Simulation summary

gas-phase reaction WCl5 + cyclo[OSiH2OSiH2OSiH2OSiH2] → W(OSiH2OSiH2OSiH2OSiH2Cl)Cl4, second reactant: a molecular model of a siloxane ring of four Si; surface modeled: silica
functional: r²SCAN-D4//ωB97X-D3(BJ) (ωB97X-V for some structures)
remark: not checked against measurements; strong spin-orbit coupling is left out
activation enthalpy at 298 K (from separated reactants, doublet path): 30.1 kJ/mol